SrTiO$_3$ crystallized in a perovskite lattice, (111) film at +2% biaxial strain, space group Cc, pseudocubic axes a ≤ b ≤ c | r2SCAN+rVV10 (remark: not checked against measurements; functionals give different space groups) | length of lattice vector a: 3.935 Å | unit-cell dimension b: 3.938 Å | lattice parameter c: 3.938 Å | volume per f.u.: 60.99 Å3 | average M–X–M angle between connected octahedra: 171.9 deg | max. cell-angle deviation from 90°: 1.1 deg
wurtzite Al$_{0.75}$Sc$_{0.25}$N doped with Ca on 12.5% of cation sites and charge-compensated by vacancies on 4.17% of the N sites, zero pressure, one Al$_{30}$Sc$_{12}$Ca$_6$N$_{46}$ SQS | r2SCAN+rVV10 (remark: not checked against measurements) | unit-cell dimension a: 3.324 Å | lattice constant c: 4.943 Å
rutile TiO$_2$ with 1 Ti replaced by Zn and 2 by Ta in a supercell of 8 formula units, lowest-energy configuration found, zero stress, space group Imm2, ideal rutile axes a ≤ b | r2SCAN+rVV10 (remark: not checked against measurements) | length of lattice vector a: 4.639 Å | unit-cell dimension b: 4.639 Å | lattice parameter c: 2.994 Å | volume per f.u.: 32.21 Å3 | max. cell-angle deviation from 90°: 0.3 deg
Pca2₁ Hf$_{0.5}$Zr$_{0.5}$O$_2$ with 6.25% Ti on the cation sites, (001) epitaxial film, -3% biaxial strain, alloy modeled by one Hf$_{15}$Zr$_{15}$Ti$_2$O$_{64}$ SQS | r2SCAN+rVV10 (remark: not checked against measurements) | unit-cell dimension a: 5.086 Å | cell length b: 4.868 Å | lattice constant c: 5.151 Å